Simulation summary

r²SCAN gives HfTiSi in P4/nmm a formation energy of -0.78 eV/atom. r²SCAN gives Sn2Se3 in R-3c (remark: doubtful: it includes the strain energy of another functional's geometry) a formation energy of -0.31 eV/atom. r2SCAN+rVV10 gives Mn4FeNi5 in P4/mmm (remark: doubtful: it includes the strain energy of another functional's geometry) a formation energy of -0.24 eV/atom. rVV10 gives a nanosheet of MgI2 in P3m1 (1L) a formation energy of -1.32 eV/atom. rVV10 predicts that a nanosheet of Cu2SnBr6 in R-3 (1L) has a formation energy of -0.65 eV/atom. vdW-DF-cx gives Ti2FeIr2PdZnGa in I212121 (remark: doubtful: it includes the strain energy of another functional's geometry) a formation energy of -0.66 eV/atom. LDA predicts that ordered Sn1.25Ge0.75Te in Cm (remark: doubtful: it includes the strain energy of another functional's geometry) has a formation energy of 0.08 eV/atom. TM gives SrAs2SeS3 in P1 a formation energy of -0.74 eV/atom. TM gives BaLaZn2Si2 in P-3m1 (remark: doubtful: it includes the strain energy of another functional's geometry) a formation energy of -0.53 eV/atom. N12 gives a nanosheet of ordered Hf0.5Ti0.5S0.5Se1.5 in Pm (1L) (remark: doubtful: it includes the strain energy of another functional's geometry) a formation energy of -1.19 eV/atom. GGA-PBEsol predicts that SrAu2SiTe3Se in P1 has a formation energy of -0.48 eV/atom. PET-OMat-S (machine-learned potential) gives CdHg2Zn2S5 in Cm a formation energy of -0.49 eV/atom. r²SCAN predicts that Ti2W in I4/mmm has a formation energy of 0.06 eV/atom. r²SCAN gives Ta4MnSi in P4/mcc a formation energy of -0.23 eV/atom. HSE predicts that ordered In0.6Al0.4P0.4As0.6 in Imm2 has a formation energy of -0.45 eV/atom. PET-OMat-S (machine-learned potential) predicts that Ca6Ir6Al2Ga in Immm has a formation energy of -0.61 eV/atom. r2SCAN+D3(BJ) predicts that ordered Cd0.25Hg0.75S0.5Se0.5 in Amm2 (remark: doubtful: it includes the strain energy of another functional's geometry) has a formation energy of -0.36 eV/atom. PET-MAD-S 1.6 (machine-learned potential) predicts that Ga8N2AsP3Sb2 in C2 has a formation energy of -0.31 eV/atom. SevenNet-0 (machine-learned potential) predicts that ordered Al0.5In0.5B3N3P in C2 (remark: doubtful: it includes the strain energy of another functional's geometry) has a formation energy of -0.49 eV/atom. LDA gives Ta4IrCo in P4/mcc (remark: doubtful: it includes the strain energy of another functional's geometry) a formation energy of -0.31 eV/atom. PET-MAD-S 1.6 (machine-learned potential) predicts that ordered Hf2.5Zr0.5Se4 in P1 has a formation energy of -1.40 eV/atom. TM predicts that Hf2ZrIrAu2Al3 in Amm2 (remark: doubtful: it includes the strain energy of another functional's geometry) has a formation energy of -0.71 eV/atom. optB88-vdW gives Y6Ag4AlGa in C2/m (remark: doubtful: it includes the strain energy of another functional's geometry) a formation energy of -0.44 eV/atom. PET-OMAD-S (machine-learned potential) predicts that Ba3AsPS8 in P3m1 has a formation energy of -1.20 eV/atom.